Calculated properties

We ran DFT (r2SCAN) on rhombohedral Cu3 Na1 S8 (No. 148) and found that its ratio of the two largest principal plasma energies (smaller/larger) is 1, its avg. imaginary dielectric constant from band-to-band transitions (800–2500 nm) is 16.4, its average C_abs/V of a small sphere in water (λ = 700–1350 nm) is 24.9 μm² per μm³ and its average C_abs/V of a small sphere in water (λ = 400–700 nm) is 15.0 μm² per μm³.